Simulation summary

1. TaW [Cmmm, orthorhombic], uniaxially strained by +3% along [010]: SevenNet-0 (machine-learned potential) mean atomic volume 17 Å³ per atom
2. cubic perovskite BaBiO₃: SevenNet-l3i5 (machine-learned potential) total-energy difference E − E_C2/m 19.82 meV atom⁻¹
3. Sr₂ZrTiO₆ [P4/mmm, tetragonal]: PBEsol E_f -3.3 eV atom⁻¹
4. LuIn₂GaO₆ [P6̄m2, hexagonal], in the ScIn₂GaO₆ lattice: HSE06 theoretical bandgap energy 3.4 eV
5. Ga₃N₂As [P3m1, trigonal], (0001) biaxial strain, ε_∥ = +1%, ε_⊥ = 0: MS2 theoretical bandgap energy 0.0 eV
6. Zn₃MoN₄ [P2₁, monoclinic]: r2SCAN calculated density 5.802 g cm⁻³, nearest-neighbor distance averaged over all atoms 1.879 angstrom, unit-cell parameter a 5.610 angstrom, b 5.384 angstrom, cell length c 6.599 angstrom, β (conventional cell) 91.06 deg
7. Si4GeC3 [P-43m], +0.5% uniaxial strain along [111]: SevenNet-l3i5 (machine-learned potential) E_strain 0.229 meV atom⁻¹, axial stress under uniaxial loading (tensile positive) 1.151 GPa
8. MnGa [Pm-3m], on the lattice of MnNi: LDA (remark: doubtful) near-Fermi-level density of states (DOS, window half-width ≈ 0.4 eV) 1.518 states/eV per atom
9. sulvanite-type Cu₃TaS₄ [P4̄3m, cubic]: PBE E_f -0.6 eV atom⁻¹
10. CsLi3S2 [P-3m1], +2% biaxial strain in the (0001) plane: PET-OMAD-S (machine-learned potential) mean atomic volume 31 Å³ per atom
11. TlGeI₃ [R3m, rhombohedral], uniaxially strained by +0.8% along [0001]: GW (G0W0 from PBE) theoretical bandgap energy 1.5 eV
12. Ta₃VO₁₀ [Pm, monoclinic], uniaxially strained by -3% along [010]: PET-OMat-S (machine-learned potential) E_strain 8.869 meV atom⁻¹, axial stress under uniaxial loading (tensile positive) -6.806 GPa